compound; symmetry; functional; E_f [eV/atom]
Pd9NiSb2 (palladium nickel antimonide); No. 123; PET-OMat-S (machine-learned potential); -0.3
Al6BAs7; No. 160; MACE-MPA-0 (machine-learned potential); -0.3